Relaxed structures from a DFT study of an O vacancy near the interface of Al2O3 on In0.5Ga0.5As(110)

They can include metastable forms and reference structures, such as a clean host or a free molecule. Learned potentials proposed many of the starting structures, and made any amorphous part.

A periodic cell (Al120As108Ga60H8In48O179, charge +2), relaxed in HSE06:
523
Lattice="11.849 12.4576 0 -11.849 12.4576 0 0.4713 -0.3127 30.4117" pbc="T T T"
As 1.867 16.74 0.064
As 1.762 20.784 0.121
As 7.433 8.278 0.21
Ga 3.131 10.271 0.177
As -9.951 12.651 0.162
As 2.125 4.436 0.308
As -4.326 8.291 0.273
As 1.836 8.101 0.371
As 2.059 12.625 0.395
Ga -8.443 14.729 0.356
As 7.768 16.51 0.435
As -4.018 16.581 0.442
Ga 3.281 18.806 0.43
Ga 3.385 14.916 0.546
Ga -8.958 10.421 0.618
Ga 9.138 14.309 0.623
Ga -2.893 18.907 0.646
Ga -2.936 6.303 0.679
Ga 9.061 10.006 0.726
Ga -2.714 14.38 0.658
Ga 3.642 6.337 0.78
As 7.837 12.246 0.823
Ga -2.784 10.117 0.88
As -4.035 12.298 0.861
H 8.649 12.271 2.105
H -3.215 12.373 2.14
In 0.398 4.201 2.349
In 0.428 16.658 2.275
As 4.453 10.28 2.363
In -11.442 12.458 2.355
In 0.396 20.735 2.374
As -1.197 2.089 2.521
As -1.343 6.177 2.534
In 0.299 8.211 2.527
In 6.272 8.376 2.545
As -7.37 10.385 2.523
In 0.366 12.501 2.463
As -7.261 14.676 2.54
As -1.278 18.688 2.489
In -5.803 8.309 2.609
As -1.212 14.581 2.565
As 4.639 14.626 2.613
In -5.533 16.628 2.613
In 6.25 16.673 2.602
As 4.55 18.661 2.57
As -1.214 22.801 2.57
As -1.187 10.356 2.661
In 5.942 12.394 2.662
In -5.901 12.49 2.745
As 4.785 6.27 2.862
Ga 3.176 10.345 4.543
As 1.804 16.637 4.539
As 1.815 4.17 4.57
As -4.061 8.319 4.559
As 1.845 8.255 4.616
As 7.843 8.342 4.614
Ga -8.685 10.362 4.643
Ga 9.196 10.411 4.631
As 7.724 12.449 4.621
As -10.014 12.462 4.564
As 1.868 12.458 4.587
Ga 9.152 14.52 4.591
Ga -8.67 14.558 4.624
Ga 3.181 14.584 4.649
Ga -2.636 18.708 4.608
As 1.834 20.731 4.572
Ga -2.697 6.224 4.655
Ga 3.236 6.2 4.75
Ga -2.71 10.408 4.672
As -4.113 12.479 4.674
Ga -2.666 14.528 4.651
As -3.987 16.617 4.676
As 7.809 16.611 4.66
Ga 3.228 18.677 4.655
As 4.576 10.367 6.597
As -1.372 2.059 6.68
In 0.212 4.141 6.664
As -1.361 6.232 6.717
In -5.681 8.3 6.671
In 0.226 8.303 6.691
In 6.193 8.302 6.675
As -7.278 10.378 6.668
As -1.355 10.39 6.713
In -11.59 12.474 6.672
In 0.259 12.452 6.68
In 6.161 12.458 6.737
As -7.295 14.546 6.695
As -1.336 14.516 6.717
As 4.556 14.532 6.711
In -5.662 16.597 6.722
In 0.234 16.61 6.655
In 6.162 16.598 6.727
As -1.345 18.691 6.707
As 4.577 18.677 6.705
In 0.237 20.767 6.658
As -1.334 22.863 6.701
As 4.598 6.22 6.772
In -5.7 12.469 6.775
Ga -8.668 10.369 8.736
Ga 3.196 10.363 8.694
As 1.805 20.759 8.743
As 1.791 4.147 8.755
Ga -2.745 6.217 8.803
Ga 3.174 6.215 8.793
As -4.105 8.296 8.753
As 1.814 8.299 8.752
As 7.758 8.299 8.765
Ga -2.75 10.382 8.775
Ga 9.116 10.383 8.764
As 1.829 12.441 8.755
As -10.028 12.456 8.758
As -4.112 12.459 8.831
As 7.734 12.451 8.81
Ga -8.677 14.54 8.793
Ga -2.729 14.52 8.801
Ga 3.172 14.534 8.798
Ga 9.106 14.519 8.78
As -4.094 16.592 8.804
As 1.799 16.603 8.753
As 7.742 16.594 8.799
Ga -2.731 18.675 8.792
Ga 3.168 18.679 8.757
As 4.569 10.362 10.739
In 0.211 -0.007 10.847
As 4.551 6.205 10.822
In -5.727 8.276 10.827
In 0.208 8.302 10.843
In 6.142 8.276 10.84
As -7.292 10.37 10.771
As -1.401 10.374 10.823
In 0.216 12.443 10.84
As 4.535 18.663 10.801
In 0.206 20.758 10.839
As -1.399 22.835 10.83
As -1.397 2.064 10.856
In 0.208 4.127 10.864
As -1.382 6.213 10.871
In -5.741 12.47 10.902
In 6.117 12.463 10.892
As -7.336 14.532 10.884
As -1.385 14.519 10.872
As 4.515 14.523 10.885
In -5.711 16.585 10.883
In 0.215 16.586 10.863
In 6.124 16.587 10.876
As -1.379 18.667 10.871
Ga -8.639 10.36 12.839
Ga -2.873 10.384 12.826
Ga 3.226 10.355 12.815
Ga 8.988 10.383 12.847
As 1.819 4.129 12.929
Ga -2.784 6.208 12.945
Ga 3.176 6.206 12.865
As -4.176 8.263 12.924
As 1.822 8.293 12.888
As 7.686 8.26 12.943
As -10.047 12.409 12.925
As 1.813 12.399 12.908
Ga -2.796 14.516 12.946
Ga 9.048 14.518 12.933
As 1.816 16.579 12.937
Ga 3.161 18.661 12.856
As 1.812 20.752 12.894
As -4.196 12.48 12.995
As 7.656 12.477 12.993
Ga -8.684 14.494 13.003
Ga 3.169 14.488 13.001
As -4.165 16.598 12.989
As 7.676 16.601 12.978
Ga -2.773 18.663 12.951
As -1.539 10.314 14.84
As -7.214 10.428 14.838
As 4.656 10.423 14.815
As -1.352 2.08 14.944
In 0.152 8.36 14.923
In 0.05 12.363 14.857
In 11.893 12.372 14.881
In 0.159 20.825 14.943
As -1.537 22.776 14.877
In 0.236 4.126 15.012
As -1.363 6.206 14.991
As 4.441 6.19 14.966
In -5.812 8.24 14.997
In 6.062 8.241 15.028
As -1.347 14.524 14.958
In 0.228 16.583 15.022
As 4.421 18.646 14.963
As -1.358 18.67 15.004
As -7.361 14.487 15.145
As 4.499 14.48 15.138
In -5.802 16.564 15.078
In 6.036 16.567 15.06
In -5.582 12.491 15.276
In 6.291 12.484 15.289
Ga 2.651 6.439 16.669
Ga 3.121 10.334 16.696
Ga -8.735 10.362 16.733
Ga 2.639 18.916 16.68
Ga -2.942 10.289 16.879
Ga 8.94 10.292 16.946
As -10.198 12.376 16.922
As 1.68 12.367 16.873
As -3.926 16.342 16.948
As 7.908 16.35 16.941
Ga -2.819 6.066 16.99
Ga -9.032 14.5 17.027
Ga 2.827 14.499 17.01
Ga -2.817 18.525 17.005
As -4.286 8.094 17.138
As 1.469 8.515 17.105
As 1.47 20.994 17.137
As 7.587 8.107 17.183
Ga 9.556 14.328 17.243
As 1.506 4.258 17.301
Ga -2.287 14.27 17.256
As 1.504 16.72 17.315
As -4.041 12.465 17.416
As 7.837 12.483 17.439
H 4.107 10.471 17.932
H -7.75 10.54 17.969
O -1.574 9.975 18.249
H -4.735 16.481 18.219
H 7.11 16.482 18.22
O 3.6 6.589 18.32
O 3.567 19.055 18.343
O -1.042 2.803 18.445
O -1.073 15.268 18.442
O -1.559 22.436 18.352
O -1.912 5.529 18.851
O -8.484 13.887 18.936
O 3.368 13.884 18.901
O -1.897 17.996 18.863
O -1.412 12.92 19.012
Al -0.539 4.428 19.107
O 10.407 12.921 19.122
Al -0.547 16.873 19.093
Al -0.924 11.319 19.182
O -6.876 16.469 19.177
O 4.944 16.474 19.171
Al 10.916 11.332 19.286
Al -9.794 12.581 19.309
Al 2.059 12.572 19.26
Al 3.791 5.244 19.405
Al 3.746 17.693 19.41
Al 3.831 7.803 19.567
Al -4.879 8.408 19.599
O -6.756 8.978 19.582
O 5.141 8.971 19.583
Al 3.792 20.258 19.601
Al 7.003 8.409 19.652
Al -2.19 9.073 19.664
O -3.881 9.842 19.663
O 0.75 11.164 19.657
O -3.17 7.625 19.843
O 7.997 9.844 19.764
Al -2.165 21.537 19.771
O 0.738 23.624 19.757
Al -0.732 14.252 19.939
O -3.133 20.084 19.891
Al -0.732 1.81 19.977
Al -7.872 15.115 20.03
Al 3.967 15.1 20.012
O -5.656 11.538 20.086
O 6.215 11.541 20.116
O 2.749 4.067 20.236
Al -2.909 5.997 20.24
O 3.161 11.206 20.203
O 1.053 13.801 20.24
O 2.73 16.501 20.249
O 1.057 1.345 20.301
O 0.643 5.636 20.335
O 2.24 8.314 20.28
Al -7.059 10.568 20.326
Al 4.818 10.554 20.33
O -8.711 11.229 20.257
Al -2.885 18.448 20.262
Al 6.186 16.429 20.439
O 0.67 18.13 20.43
O 2.228 20.787 20.378
O -4.557 5.338 20.547
O 4.503 6.469 20.523
Al 1.821 10.061 20.458
O -5.974 14.726 20.52
O 5.873 14.715 20.48
Al -5.646 16.439 20.46
O 4.45 18.909 20.547
O -0.643 8.511 20.559
O -4.529 17.796 20.557
Al 1.815 22.533 20.554
O -0.986 3.563 20.738
O -1.852 10.708 20.719
O -0.951 16.036 20.733
O -0.629 20.961 20.725
Al 0.702 7.359 20.783
O 10.013 10.706 20.838
Al -3.819 11.159 20.75
Al -5.619 13.086 20.814
Al 6.249 13.093 20.828
Al 8.031 11.153 20.86
Al 0.728 19.815 20.93
O -3.884 12.936 21.125
O 7.976 12.936 21.184
O -5.216 7.902 21.381
O 6.679 7.904 21.442
Al 1.622 4.618 21.483
Al 1.608 17.032 21.506
Al 5.886 6.3 21.641
Al 5.872 18.742 21.616
O -1.265 13.636 21.671
O 10.624 13.636 21.749
O 3.472 14.549 21.686
O -8.369 14.592 21.714
Al 1.788 1.785 21.826
Al 1.772 14.208 21.785
O -2.08 5.89 21.854
Al -0.737 9.892 21.906
O -2.059 18.344 21.886
O 5.397 16.923 21.958
O -6.436 16.955 21.968
Al -0.73 22.368 22.036
O 1.09 9.909 22.053
O -6.928 10.138 22.113
O 4.981 10.114 22.1
O -6.712 12.824 22.123
Al -1.71 4.162 22.239
O 5.166 12.844 22.152
Al -2.913 13.832 22.229
Al -1.677 16.605 22.247
O 1.127 22.397 22.185
Al 8.962 13.831 22.271
O -4.157 10.432 22.387
O 1.092 3.216 22.545
Al -5.455 9.199 22.542
O 7.69 10.451 22.503
O 1.092 15.625 22.543
O 0.507 7.054 22.559
Al 6.411 9.185 22.62
O -3.168 15.566 22.617
O 8.672 15.566 22.632
O 2.602 5.462 22.668
O 2.561 17.872 22.723
O 0.504 19.5 22.738
O 1.292 12.934 22.907
Al -1.247 7.094 22.984
Al -0.474 12.833 23.027
O -10.482 12.967 23.015
Al -7.104 14.411 23.015
Al 4.734 14.424 23.002
Al -1.282 19.57 23.023
O -1.468 8.824 23.13
Al 11.423 12.848 23.103
O 5.129 6.601 23.2
O -0.921 11.196 23.228
Al 4.708 11.515 23.221
O 5.129 19.021 23.185
Al -7.15 11.542 23.265
O -1.483 21.3 23.252
Al 4.252 5.036 23.356
O 10.983 11.213 23.363
Al 4.248 17.456 23.353
Al 1.941 9.737 23.607
O -0.838 4.316 23.737
O 3.051 11.106 23.725
O -3.008 12.856 23.708
O -0.782 16.739 23.745
Al 1.901 22.09 23.745
Al 1.857 6.646 23.826
O 2.823 8.226 23.794
O 8.869 12.869 23.763
Al -3.945 11.323 23.931
O -5.458 14.401 23.878
O 6.388 14.45 23.886
Al 1.892 19.031 23.924
O 2.814 20.599 23.87
Al 7.857 11.377 24.058
Al -4.311 15.737 24.106
O 4.171 15.845 24.058
Al 7.547 15.77 24.122
O -7.633 15.87 24.071
O -5.751 8.683 24.187
O -8.681 10.848 24.153
O -5.646 11.644 24.214
O -7.807 13.196 24.245
Al 0.385 3.009 24.309
O 6.012 8.701 24.277
O 6.138 11.661 24.271
O 4.075 13.299 24.338
Al 0.422 15.314 24.321
O -0.714 1.531 24.418
Al 4.399 7.649 24.427
Al 2.329 12.728 24.378
O -0.784 13.939 24.367
Al 4.459 20.067 24.419
Al -1.156 9.98 24.524
Al -9.563 13.041 24.545
O -1.834 6.693 24.591
O -1.806 19.079 24.624
O -4.982 17.166 24.694
O 6.869 17.194 24.721
Al -1.199 22.467 24.658
O 0.666 9.727 24.805
O 3.522 6.056 24.912
O -3.002 10.219 24.937
O 3.536 18.438 24.912
O 1.998 2.248 25.038
O 8.785 10.246 25.034
O 1.942 14.448 24.971
O 0.637 22.117 24.952
O 0.819 6.271 25.126
Al -0.628 5.355 25.238
Al -5.867 13.134 25.228
Al 5.956 13.208 25.191
Al -2.428 13.695 25.22
Al 9.478 13.738 25.227
Al -0.686 17.687 25.261
O -3.125 15.329 25.378
O 8.715 15.328 25.399
O 0.831 18.76 25.392
Al 3.577 15.011 25.493
Al -8.171 15.234 25.612
O 0.105 3.798 25.897
Al -5.336 8.446 25.898
O 1.782 11.909 25.857
O 0.186 16.182 25.88
Al 6.397 8.389 25.98
Al -8.593 10.986 25.985
O -4.182 12.878 25.959
O 7.591 12.856 25.956
Al -2.607 6.99 26.136
O -7.07 8.134 26.136
O -9.877 12.204 26.051
O -4.447 19.376 26.131
Al -2.688 19.377 26.134
O -4.367 6.961 26.165
O 4.64 8.117 26.255
O -1.055 10.368 26.328
Al -5.144 17.678 26.328
O 4.738 11.095 26.405
O -6.995 11.425 26.359
O 4.995 14.188 26.443
O -6.77 14.289 26.37
Al 6.763 17.724 26.355
Al 0.71 10.549 26.461
O -1.141 22.707 26.451
Al 3.619 5.63 26.618
Al 3.703 17.945 26.611
O -1.696 5.617 26.74
Al -2.862 10.08 26.736
O 2.941 16.298 26.683
O -1.764 17.989 26.74
O 2.926 3.957 26.763
Al 8.901 9.986 26.825
Al 3.13 11.322 26.823
Al 0.616 22.346 26.797
O -4.727 9.762 26.907
O -1.885 13.806 26.9
O 9.93 13.774 26.917
O 2.481 22.115 26.851
O 7.037 9.644 27.041
O 5.206 5.34 27.067
O 5.275 17.837 27.133
Al 1.128 19.199 27.124
Al 1.258 3.566 27.169
O 2.273 9.761 27.162
Al 8.811 15.42 27.202
Al -3.014 15.454 27.176
O -2.379 8.356 27.27
Al 1.286 16.067 27.26
O -2.465 20.717 27.257
O 2.844 19.328 27.409
Al 3.685 20.943 27.533
Al 3.489 8.504 27.598
O -4.304 16.662 27.554
O 7.549 16.652 27.568
O 0.261 20.658 27.575
Al -6.123 10.642 27.672
Al -3.97 12.729 27.707
Al 7.81 12.69 27.696
O 0.858 1.932 27.844
O 2.861 6.791 27.789
Al 5.678 10.55 27.752
Al -10.155 12.738 27.852
O 0.666 17.655 27.935
O -2.82 11.403 27.975
O 8.958 11.376 27.989
O 3.235 12.72 27.959
Al -6.884 13.536 28.015
O 0.463 23.859 27.975
O 0.41 11.632 28.067
O -8.509 13.104 28.107
Al 4.883 13.471 28.072
O 0.888 14.473 28.052
Al -0.856 1.816 28.205
O 0.725 4.971 28.235
Al -0.864 14.282 28.214
O -1.604 3.438 28.299
Al -1.043 5.131 28.278
O -5.593 12.237 28.305
O 6.164 12.177 28.318
O 7.821 14.331 28.287
O -3.948 14.365 28.302
O -1.582 15.905 28.316
Al -1.072 17.591 28.313
O -7.137 9.505 28.498
Al -1.237 20.64 28.573
O 4.494 9.568 28.723
Al 10.654 11.415 28.704
Al 1.577 12.888 28.657
Al -1.217 11.434 28.815
Al 6.776 15.644 28.93
Al -2.034 8.161 29.008
Al -4.997 15.665 28.963
Al 1.94 5.974 29.117
O 5.227 14.752 29.248
O -1.434 6.489 29.338
O -6.531 14.784 29.256
O -1.368 18.996 29.315
O -1.289 22.208 29.425
O -1.343 9.757 29.504
O 10.657 13.103 29.456
O -1.188 13.153 29.521
H 4.898 18.492 29.761
H 5.087 6.123 29.957
